Computed values

compound & symmetry & theory & calculated E_gap [eV] \\
\hline
CsCeCo2Cl8 & R-3, no. 148 & r2SCAN+U+rVV10 & 1.2 \\
La5Ni2Cu5 & C2/m & DFT-r2SCAN & 0.0 \\
C3H10CdNO7P & Cc, no. 9 & r2SCAN+rVV10 & 5.2 \\
MgCdZn2S4 & I-42m, no. 121 & GW (G₀W₀@r2SCAN) & 3.7 \\
RbPuO3(SeO3) & P1, no. 1 & DFT-HSE06 & 3.0 \\
C18H36N8O8S2 & P-1, no. 2 & r2SCAN+rVV10 & 3.6 \\
CePS4 & I41/acd & DFT-HSE06 & 3.5 \\
RbEuS2 & R-3m, no. 166 & DFT-HSE06 & 1.1 \\